Calculated properties

At the DFT (r2SCAN) level, Co16SnSi15 [R3] shows a theoretical density of 7.10 g/cm3, an energy above the lowest-energy combination of other phases of 52 meV/atom, a cohesive energy of 5.05 eV/atom and an electronic DOS g(EF) of 0.17 per eV per atom. According to DFT (r2SCAN), tetragonal triuranium silicide has a theoretical density of 16.19 g/cm3, an energy above the lowest-energy combination of other phases of 6 meV/atom, a cohesive energy of 5.52 eV/atom and an electronic DOS g(EF) of 1.56 per eV per atom. Experimentally, it has a density of 15.58 g/cm³ (ε, body-centred tetragonal, theoretical density). At the r2SCAN+rVV10 level, Bi2MgTe4 [R-3m, No. 166] shows a theoretical density of 6.94 g/cm3, an energy above the lowest-energy combination of other phases of 9 meV/atom and a cohesive energy of 2.89 eV/atom. At the r2SCAN+rVV10 level, Sr2Bi2O5 [Pnma] shows a theoretical density of 6.70 g/cm3, an energy above the lowest-energy combination of other phases of -19 meV/atom and a cohesive energy of 4.76 eV/atom. Experiment gives Sr2Bi2O5 (phase not stated) a density of 6.628 g/cm³ (from XRD lattice parameters). According to r2SCAN+rVV10, RbCu2NbSe2S2 [P-4, No. 81] has a theoretical density of 3.85 g/cm3, an energy above the lowest-energy combination of other phases of 35 meV/atom and a cohesive energy of 4.30 eV/atom. According to r2SCAN+rVV10, ZnGa2Ge2Te2S [P-3m1, No. 164] has a theoretical density of 5.15 g/cm3, an energy above the lowest-energy combination of other phases of 48 meV/atom and a cohesive energy of 3.40 eV/atom. According to DFT (r2SCAN), Si5O(AsO4)6 [P-31c, No. 163] has a theoretical density of 3.41 g/cm3, an energy above the lowest-energy combination of other phases of 54 meV/atom and a cohesive energy of 5.01 eV/atom. At the DFT (r2SCAN) level, Li31MnO8SCl15 [Cm, No. 8] shows a theoretical density of 2.13 g/cm3, an energy above the lowest-energy combination of other phases of 24 meV/atom and a cohesive energy of 3.72 eV/atom. According to r2SCAN+rVV10, Tl4ZrTe4 [R-3, No. 148] has a theoretical density of 8.00 g/cm3 and a cohesive energy of 3.42 eV/atom. At the DFT (r2SCAN) level, ordered Ba0.5Sr0.5Zr0.5Ti0.5N2 [P4mm, No. 99] shows a theoretical density of 5.30 g/cm3 and an energy above the lowest-energy combination of other phases of 34 meV/atom. At the r2SCAN+rVV10 level, CaHgSn2As2 [P-3m1, No. 164] shows a theoretical density of 6.60 g/cm3, a cohesive energy of 3.15 eV/atom and an electronic DOS g(EF) of 0.23 per eV per atom. At the DFT (r2SCAN) level, NaBiTe2 [R-3m, No. 166] shows a theoretical density of 6.13 g/cm3, an energy above the lowest-energy combination of other phases of -57 meV/atom and a cohesive energy of 2.62 eV/atom. According to DFT (r2SCAN), ScB3C3 [Pmm2] has a theoretical density of 2.78 g/cm3, a cohesive energy of 6.74 eV/atom and an electronic DOS g(EF) of 0.147 per eV per atom. At the DFT (r2SCAN) level, Sc4Nb4F27 [P-1, No. 2] shows a theoretical density of 3.60 g/cm3 and a cohesive energy of 5.54 eV/atom. At the DFT (r2SCAN) level, Mg3CdO4 [Cmmm] shows a theoretical density of 5.02 g/cm3, an energy above the lowest-energy combination of other phases of 80 meV/atom and a cohesive energy of 4.66 eV/atom. At the r2SCAN+rVV10 level, Cd14SnSe16 [Cm, No. 8] shows a theoretical density of 5.57 g/cm3, an energy above the lowest-energy combination of other phases of 32 meV/atom and a cohesive energy of 2.77 eV/atom. According to DFT (r2SCAN), Hf6ON2 [P-31m, No. 162] has a theoretical density of 13.46 g/cm3, an energy above the lowest-energy combination of other phases of 44 meV/atom, a cohesive energy of 7.14 eV/atom and an electronic DOS g(EF) of 0.65 per eV per atom. According to r2SCAN+rVV10, Sc5PbB8Bi [P3m1] has a theoretical density of 6.04 g/cm3, an energy above the lowest-energy combination of other phases of 100 meV/atom, a cohesive energy of 5.89 eV/atom and an electronic DOS g(EF) of 0.42 per eV per atom. According to r2SCAN+rVV10, K8H3O [R-3m, No. 166] has a theoretical density of 1.33 g/cm3, an energy above the lowest-energy combination of other phases of 61 meV/atom, a cohesive energy of 1.85 eV/atom and an electronic DOS g(EF) of 0.19 per eV per atom. At the r2SCAN+rVV10 level, KNaMgSnSe4 [I-4, No. 82] shows a theoretical density of 3.75 g/cm3, an energy above the lowest-energy combination of other phases of 24 meV/atom and a cohesive energy of 3.38 eV/atom. According to DFT (r2SCAN), CuAsTe [P2_1/m, No. 11] has a theoretical density of 5.57 g/cm3, an energy above the lowest-energy combination of other phases of 110 meV/atom, a cohesive energy of 2.97 eV/atom and an electronic DOS g(EF) of 0.12 per eV per atom. At the DFT (r2SCAN) level, Ba3Ta2VO9 [P-3m1] shows a theoretical density of 7.87 g/cm3, an energy above the lowest-energy combination of other phases of -42 meV/atom and a cohesive energy of 6.72 eV/atom. According to DFT (r2SCAN), LiPa3O8 [P-6, No. 174] has a theoretical density of 7.72 g/cm3, an energy above the lowest-energy combination of other phases of 49 meV/atom and a cohesive energy of 7.27 eV/atom. At the DFT (r2SCAN) level, CsKNaPO4 [P213] shows a theoretical density of 3.52 g/cm3, an energy above the lowest-energy combination of other phases of 47 meV/atom and a cohesive energy of 4.51 eV/atom. According to DFT (r2SCAN), Hf3Si21N32 [P-6, No. 174] has a theoretical density of 4.33 g/cm3, an energy above the lowest-energy combination of other phases of 62 meV/atom and a cohesive energy of 6.12 eV/atom. According to DFT (r2SCAN), LaScHf2N4 [R-3m, No. 166] has a theoretical density of 9.62 g/cm3, an energy above the lowest-energy combination of other phases of -1 meV/atom, a cohesive energy of 6.93 eV/atom and an electronic DOS g(EF) of 0.27 per eV per atom. At the DFT (r2SCAN) level, LiTa2N3 [P63/mcm] shows a theoretical density of 11.29 g/cm3, an energy above the lowest-energy combination of other phases of -2 meV/atom, a cohesive energy of 6.66 eV/atom and an electronic DOS g(EF) of 0.17 per eV per atom. At the DFT (r2SCAN) level, Ti3N [R-3c] shows a theoretical density of 4.75 g/cm3, an energy above the lowest-energy combination of other phases of 27 meV/atom, a cohesive energy of 5.78 eV/atom and an electronic DOS g(EF) of 0.75 per eV per atom. At the DFT (r2SCAN) level, MgAlBO4 [Pnma, No. 62] shows a theoretical density of 3.47 g/cm3, an energy above the lowest-energy combination of other phases of -8 meV/atom and a cohesive energy of 6.28 eV/atom. Experimentally, it has a density of 3.48 g/cm³ (sinhalite, single crystal, natural gem, some iron). At the DFT (r2SCAN) level, BaIrAs2 [C2/m, No. 12] shows a theoretical density of 8.65 g/cm3, an energy above the lowest-energy combination of other phases of 46 meV/atom, a cohesive energy of 4.57 eV/atom and an electronic DOS g(EF) of 0.39 per eV per atom. According to DFT (r2SCAN), CrVO4-type indium phosphate [Cmcm, No. 63] has a theoretical density of 4.78 g/cm3, an energy above the lowest-energy combination of other phases of -60 meV/atom and a cohesive energy of 5.11 eV/atom. In the lab, it shows a density of 4.9 g/cm³ (orthorhombic, 298 K). At the r2SCAN+D4 level, YbAl2GeTe5 [R3m, No. 160] shows a theoretical density of 5.51 g/cm3, an energy above the lowest-energy combination of other phases of 82 meV/atom and an electronic DOS g(EF) of 0.43 per eV per atom.